tetragonal FeNi2ZnN (space group #123) was studied in DFT-LDA, where its density of electronic states g(E) within roughly 0.2 eV on either side of the Fermi level equals 0.948 states/eV per atom, its spin polarisation in the vicinity of the Fermi level equals -10.54 % and its highest spin moment of any atom equals 1.552 μB. hexagonal ScNi6P4 (space group #187) was studied in SevenNet-l3i5 (machine-learned potential), where its bulk modulus B equals 186 GPa. Within DFT (PBEsol), rhombohedral CdIrF6 (space group #148) (remark: doubtful) is found to have a density of 6.150 g/cm3 and a unit-cell edge length a of 5.187 angstrom. Within PET-OMat-S (machine-learned potential), orthorhombic WRuSiGe3 (space group #38) (remark: without LO-TO splitting) is found to have a highest optical phonon frequency at Γ of 290 cm^-1. Within HSE06 hybrid DFT, orthorhombic BaO2 (space group #63) (remark: doubtful: it relaxed to a cell whose proportions differ from the given one's by over 8%) is found to have a calculated direct gap Eg,dir of 4.351 eV. Within r2SCAN+D3(BJ), monoclinic Hf2PtSe3STe2 (space group #8) (ε_biax = +2% in the (001) plane) (remark: without LO-TO splitting) is found to have a highest optical phonon frequency at Γ of 346 cm^-1. Cs4Na2PAs (space group P-6m2) was studied in TM (remark: doubtful: it includes the strain energy of another functional's geometry), where its E_f equals -0.31 eV atom⁻¹. tetragonal Mg3Zn2Te5 (space group #119) (uniaxial strain ε = +2.25% along [001]) was studied in r2SCAN meta-GGA, where its unit-cell edge length a equals 4.423 angstrom, its cell parameter along the c axis equals 32.55 angstrom, its density equals 4.390 g/cm3, its ⟨dNN⟩ equals 2.724 angstrom, its shortest Te–X distance (X in the first shell) equals 2.679 angstrom and its largest Te–ligand distance in the first coordination shell equals 2.793 angstrom.